{"formula": "anatase TiO₂ (101) (bulk I41/amd, free-standing slab, 6 cation layers)", "case": "(2×1) slab cell, clean, 1 Ta-for-Ti and 1 N-for-O substitutions per 39 Å² surface unit cell, dopants in the surface cation plane", "xc": "PBEsol on r²SCAN+rVV10 geometries", "remark": "the same calculation in r2SCAN+rVV10 missed its lab check", "E_seg, energy with the dopant at the segregated site minus that with it at the film center [eV per Ta]": -0.276}
{"formula": "unsupported (101) nanosheet comprising 6 cationic layers of t-ZrO₂ (P42/nmc)", "case": "Ta substituting Zr (1) and N substituting O (1) per 45 Å² surface cell, in the second cation layer, bare, hkl referred to 3.6 × 3.6 × 5.2 Å", "xc": "r²SCAN on r²SCAN+rVV10 geometries", "remark": "the same calculation in r2SCAN+rVV10 missed its lab check", "E_seg, energy with the dopant at the segregated site minus that with it at the film center [eV per Ta]": -0.208}